DFT results

crystal  symmetry  theory  Debye temperature from elastic constants [K]  expt.
ZrNbMoPd  F-43m  GGA-PBEsol  343.6  -
Sr2PdPt  R3m, No. 160  HSE12  125.9  -
In4GaP4Sb  Imm2  GGA-PBEsol  274.6  -
niobium(II) oxide (NbO)  R-3m, No. 166  GGA-PBEsol  627.7  NbO (ordered defect NaCl, Pm-3m): Debye temperature = 657 K (calorimetric, extrapolated to 0 K)
MgHgSn2P4  I-4, No. 82  GGA-PBEsol  272.6  -
Ti2VMoC4  P2/m, No. 10  GGA-PBEsol  914.1  -
NaBHfO4  I-4  HISS  361.5  -
Rb2SCl4IBr  I4mm, No. 107  GGA-PBEsol  144.8  -
TaPt2Ni  I4/mmm, No. 139  GGA-PBEsol  359.5  -
Hf3Ni6Zn2Ga  Immm, No. 71  GGA-PBEsol  296.4  -
CdZrNi2  P4/mmm  GAM  329.1  -
W2Ta3  C2/m, No. 12  HSE06 hybrid DFT  266.2  Ta0.60W0.40 (alloy, A2 (bcc), Im-3m): Debye temperature = 291 K (calorimetric, low-temperature limit)